| compound | symmetry | theory | EFG tensor eigenvalue V_zz for Ag [×10²¹ V/m²] | quadrupole asymmetry parameter for silver |
|---|---|---|---|---|
| PtAgAu intermetallic | C2/m, #12 | DFT-r2SCAN | 2.80 | 0.33 |